DFT results

## CoCl2 adsorbed on Al/Co-terminated CoAl(110) precovered with 6.6 CH3 per nm², 0.91 nm² cell
rev-vdW-DF2 results
remark: the layer rearranges into a higher form than its reference, and a lower one may exist
shortest adsorbate-surface Co-Co bond length: 2.23 angstrom
shortest adsorbate-to-substrate Co–Al bond distance: 2.41 angstrom
shortest adsorbate-to-substrate Cl–Co bond distance: 2.33 angstrom
d_max(Co-Cl) within the adsorbate: 2.25 angstrom